Q: What does ωB97M-V//ωB97X-D3(BJ) give for the gas-phase dissociation SnCl3(OAc)⁻ → SnCl2(OAc) + Cl⁻ (remark: not checked against measurements)?
A: The dissociation energy (T = 0 K) is 2.19 eV.

Q: What does ωB97M-V//ωB97X-D3(BJ) give for the gas-phase dissociation Nb(OH)⁻ → Nb + OH⁻ (remark: not checked against measurements)?
A: The dissociation energy (T = 0 K) is 3.74 eV.

Q: What does ωB97M-V//ωB97X-D3(BJ) give for Rh⁺ production from gas-phase RhCl⁺ by loss of atomic chlorine (remark: not checked against measurements; an atom's spin-orbit lowering may be too small)?
A: The dissociation energy (T = 0 K) is 1.82 eV.

Task: estimate the ωB97M-V//ωB97X-D3(BJ) result for the dissociation of gaseous CFClBrI⁺ into CFClBr and I⁺ (remark: not checked against measurements).
Answer: dissociation energy (T = 0 K) 2.41 eV

Q: What does ωB97M-V//ωB97X-D3(BJ) give for the gas-phase dissociation AlCl2(dmp)⁺ → AlCl2⁺ + dmp (dmp: 3-dimethylaminopropyl) (remark: not checked against measurements)?
A: The dissociation energy (T = 0 K) is 4.21 eV.

Q: What does ωB97M-V//ωB97X-D3(BJ) give for the breakup of the free negative ion RhO3⁻ into RhO2⁻ and O fragments (remark: not checked against measurements; the double hybrid and the other functionals disagree)?
A: The dissociation energy (T = 0 K) is 3.91 eV.

Task: estimate the ωB97M-V//ωB97X-D3(BJ) result for the gas-phase dissociation InCl2(OPh)⁻ → InCl(OPh) + Cl⁻ (remark: not checked against measurements).
Answer: dissociation energy (T = 0 K) 2.60 eV

Task: estimate the ωB97M-V//ωB97X-D3(BJ) result for the gas-phase dissociation CoCp(OH2)⁺ → Co(OH2)⁺ + Cp (remark: not checked against measurements; an electronic state is unsure).
Answer: dissociation energy (T = 0 K) 3.56 eV

Q: What does ωB97M-V//ωB97X-D3(BJ) give for the gas-phase dissociation BCl2(NHMe)⁻ → BCl2 + NHMe⁻ (remark: not checked against measurements; the ion is at best metastable; a dipole-bound anion wouldn't show in this basis)?
A: The dissociation energy (T = 0 K) is 4.56 eV.

Task: estimate the ωB97M-V//ωB97X-D3(BJ) result for the gas-phase dissociation MoO2(NMe2)⁻ → MoO(NMe2)⁻ + O (remark: not checked against measurements).
Answer: dissociation energy (T = 0 K) 7.28 eV

Q: What does ωB97M-V//ωB97X-D3(BJ) give for the gas-phase dissociation ZnMe2(py)⁺ → ZnMe(py) + CH3⁺ (py: pyridine) (remark: not checked against measurements)?
A: The dissociation energy (T = 0 K) is 5.35 eV.

Task: estimate the ωB97M-V//ωB97X-D3(BJ) result for the gas-phase dissociation NbF5(NH3)⁺ (in loosely held pieces) → NbF5⁺ + NH3 (remark: not checked against measurements).
Answer: dissociation energy (T = 0 K) 3.83 eV

Task: estimate the ωB97M-V//ωB97X-D3(BJ) result for the gas-phase dissociation BEtCl⁺ → BEt + Cl⁺ (remark: not checked against measurements).
Answer: dissociation energy (T = 0 K) 10.60 eV

Task: estimate the ωB97M-V//ωB97X-D3(BJ) result for the gas-phase dissociation GeMe(OH)⁺ → Ge(OH) + CH3⁺ (remark: not checked against measurements).
Answer: dissociation energy (T = 0 K) 4.08 eV

Task: estimate the ωB97M-V//ωB97X-D3(BJ) result for the gas-phase dissociation As(OMe)⁻ → As⁻ + OCH3 (remark: not checked against measurements).
Answer: dissociation energy (T = 0 K) 2.78 eV

Task: estimate the ωB97M-V//ωB97X-D3(BJ) result for the breakup of the free negative ion RuOF3⁻ into RuF3⁻ and O fragments (remark: not checked against measurements; a ground state's spin is unsure).
Answer: dissociation energy (T = 0 K) 4.44 eV

Q: What does ωB97M-V//ωB97X-D3(BJ) give for the gas-phase dissociation InCl3(OH2)⁻ (in loosely held pieces) → InCl2(OH2) + Cl⁻ (remark: not checked against measurements)?
A: The dissociation energy (T = 0 K) is 2.28 eV.

Q: What does ωB97M-V//ωB97X-D3(BJ) give for cleavage of free C2F5CH2OH⁺ into C2F5 and CH2OH with the charge remaining on C2F5 (parent molecule: 2,2,3,3,3-pentafluoro-1-propanol) (remark: not checked against measurements)?
A: The dissociation energy (T = 0 K) is 2.27 eV.

Task: estimate the ωB97M-V//ωB97X-D3(BJ) result for the gas-phase dissociation SiCl2(NEtMe)⁺ → SiCl(NEtMe)⁺ + Cl (remark: not checked against measurements).
Answer: dissociation energy (T = 0 K) 4.57 eV

Task: estimate the ωB97M-V//ωB97X-D3(BJ) result for the gas-phase dissociation GaMe2(NH3)⁺ → GaMe(NH3) + CH3⁺ (remark: not checked against measurements).
Answer: dissociation energy (T = 0 K) 6.46 eV

Task: estimate the ωB97M-V//ωB97X-D3(BJ) result for the gas-phase dissociation RuCpH(CO)⁺ → RuCpH + CO⁺ (remark: not checked against measurements).
Answer: dissociation energy (T = 0 K) 8.94 eV

Q: What does ωB97M-V//ωB97X-D3(BJ) give for the dissociation of gas-phase Si(NH2)⁻ into Si and NH2⁻ (remark: not checked against measurements; a ground state's spin is unsure; the ion is at best metastable)?
A: The dissociation energy (T = 0 K) is 3.69 eV.

Q: What does ωB97M-V//ωB97X-D3(BJ) give for the dissociation of AsI⁺ into As and I⁺ in the gas phase (remark: not checked against measurements)?
A: The dissociation energy (T = 0 K) is 3.90 eV.

Task: estimate the ωB97M-V//ωB97X-D3(BJ) result for the gas-phase dissociation Co(MeCp)2⁺ → Co(MeCp)⁺ + MeCp (remark: not checked against measurements; the double hybrid and the other functionals disagree).
Answer: dissociation energy (T = 0 K) 4.81 eV